Calculated properties

PBEsol on HSE06 geometries gives the F-vacancy pair (FN–VGa) in GaN (charge +1, spin 1, about Cs symmetry, nucleus: Ga with 4 N at 1.93 to 1.95 Å, 1.93 Å from the atom with the most spin, mean of 2 alike) (remark: the ground state is unsure) a nuclear quadrupole coupling constant (NQCC) of gallium-69 of 10.8 MHz and a spin-up minus spin-down electron count in the atom's Voronoi cell of -0.003 electrons.
PBEsol on HSE06 geometries predicts that C substituting for O (CO) in monoclinic Ga₂O₃ (charge +3, spin 1/2, on the O site with 3 Ga at a mean 1.91 Å, about C1 symmetry, nucleus: Ga with 3 O at 1.81 to 1.86 Å and 1 C at 2.01 Å, 2.01 Å from the atom with the most spin) (remark: this charge is never the stable one) has a nuclear quadrupole coupling constant (NQCC) of gallium-69 of -34.0 MHz and a spin-up minus spin-down electron count in the atom's Voronoi cell of 0.023 electrons.
HSE06 hybrid DFT gives Li on Zn's site in InGaZnO4 (P2/m) (Ga and Zn ordered in rows, charge +1, spin 1, about C1 symmetry, nucleus: Ga with 5 O at 1.87 to 2.13 Å, 1.91 Å from the atom with the most spin) a nuclear quadrupole coupling constant (NQCC) of gallium-69 of -14.9 MHz, a η_EFG of 0.81, a spin-up minus spin-down electron count in the atom's Voronoi cell of -0.011 electrons, a PAW-sphere s spin population of the atom of -0.005 electrons and a spin-up minus spin-down p occupation in the atom's PAW sphere of -0.010 electrons.